DFT results

We ran r2SCAN+rVV10 with HSE06 band edges on cubic GaSb (110) on top of cubic RbH (100) and found that its valence band offset ΔEv (positive if lower in RbH) is 0.246 eV and its conduction band offset ΔEc (positive if lower in RbH) is -3.04 eV.